- La4Rh6O19 (space group I23), (211) slab: r2SCAN surface energy per unit area 1.3 J m-2
- Zn4Ta2O9 (space group P-3c1): r2SCAN r2SCAN-BTE phonon thermal conductivity at 300 K, maximised over all directions 3.10 W/(m K), κ_lat/α_linear (r2SCAN, 300 K) 0.30 MW/m
- K4SnSi7As12 (space group C2/c): r2SCAN formation energy -0.3 eV per atom
- HfCoAs (space group F-43m), temperature: 300: Boltzmann equation in r²SCAN r2SCAN direction-averaged lattice thermal conductivity κL at 300 K 20.2 W/(m K), smallest principal value of the lattice thermal conductivity tensor at 300 K from the Boltzmann transport equation with r²SCAN 20.22 W/(m K), κL,max/κL,min at 300 K (r2SCAN, BTE) 1.00, mean fractional phonon linewidth at T = 300 K from r²SCAN Boltzmann transport calculations 0.47 %, relative coherence contribution to the lattice thermal conductivity at 300 K (BTE, r2SCAN) 0.23 %
- GaAl3N4 (space group R3m): r2SCAN K0 207 GPa
- Ti2V4C5 (space group C2/m): r2SCAN cell volume per atom 10 Å³ per atom
- TlInSe2 (space group Fd-3m), (100) surface: r2SCAN IP 4.7 eV
- HfZrCo2Sb2 (space group P-4m2), (201) slab, no spin: r2SCAN (remark: may be polar) surface energy per unit area 2.0 J m-2
- Li3BaYMg2Sb4 (space group P3m1), temperature: 600, bands: hse06, carriers: electrons, doping: 19: AMSET without the carriers' screening of phonons (r²SCAN's bands fitted to HSE06's, with spin-orbit coupling) AMSET electron drift mobility at T = 600 K 22 cm²/(V s), electron drift mobility along the second-best axis at T = 600 K from AMSET 32 cm²/(V s), fraction of electron scattering due to polar phonons in the pure crystal at 600 K 89 %, electron POP scattering rate at 600 K (undoped crystal) 156.4 per ps, μe (n = 10¹⁹ cm⁻³, 600 K, AMSET) 20 cm²/(V s), AMSET n-type conductivity at 600 K for n = 10¹⁹ cm⁻³ 32 S/cm
- LiMg5B10C2 (space group Amm2): r2SCAN formation energy -0.2 eV per atom
- Mg3Ni4O8 (space group R-3m), temperature: 300: r²SCAN+U four-phonon contribution to the total scattering rate of heat-carrying phonons at 300 K (BTE, r2SCAN+U) 3.0 %, phonon mean free path at 50% cumulative lattice thermal conductivity at 300 K (BTE, r2SCAN+U) 59.8 nm
- MgTiTeO6 (space group P312): r²SCAN+U elastic shear modulus 137 GPa, elastic modulus (E) 338 GPa
- CdZnO2 (space group P-4m2): HSE06 magnetization M 0.0 μB per atom
- L21 Ni2ZrGa: r2SCAN ρ_calc 8.30 g/cm3, decomposition energy (negative if stable) 66 meV atom⁻¹, crystal binding energy relative to isolated atoms 5.00 eV per atom, total density of states (TDOS) at EF 0.80 per eV per atom
- Y3C12As2 (space group P-3m1): rev-vdW-DF2 ρ_calc 4.24 g/cm3, decomposition energy (negative if stable) 20 meV atom⁻¹, total density of states (TDOS) at EF 0.18 per eV per atom
- CdZnSb3As (space group P41): HSE06 computed band gap Eg 1.1 eV